Calculated properties

Formula	Symmetry	System	Functional	Remark	Result
Pb4Zn2N2AsP	Pm	-	MACE-MPA-0+D3(BJ) (machine-learned potential)	doubtful: it relaxed to a cell whose proportions differ from the given one's by over 8%	G_Hill 9.17 GPa; Hill Young's modulus E_H 24.87 GPa; Poisson's ratio from the Hill-averaged bulk and shear moduli 0.356; polycrystalline longitudinal elastic wave velocity v_l 2.250 km s⁻¹; v_t (polycrystal) 1.062 km s⁻¹; elastic-constant Debye temperature T_D 126.4 K
Li3N	P6/mmm	+2% biaxial strain in the (0001) plane	AM05	without LO-TO splitting	ω_max(Γ) 681 1/cm